DFT results

Calculations on a (111) slab of cesium ruthenate (Cs2RuO4) in Pnma, #62 with r²SCAN+rVV10 yield a specific surface energy of 0.35 J/m2.

With HSE06, we obtain for Y2(SeO4)3 in Pbcn a computed min. direct gap of 6.34 eV and a computed Eg^SOC of 6.34 eV.